Computed values

We ran DFT (r2SCAN) on an O atom (bonded to 1 In and 2 Ga; 3.73 Å from the defect) at an O vacancy (charge 0; the missing O was bonded to 1 In and 2 Zn; nearest metals Zn at 1.6 Å, In at 1.8 Å, Zn at 2.1 Å, Zn at 3.8 Å and In at 4.0 Å) in underdense amorphous InGaZnO₄ of density 5.24 g/cm³ (remark: not checked against measurements; a learned potential made the glass; with the core hole its sign may differ) and found that its initial-state O 1s binding-energy shift (relative to its element's mean in the defect-free film) is 0.54 eV and its initial-state O 1s binding-energy shift (relative to the same atom without the defect) is 0.06 eV.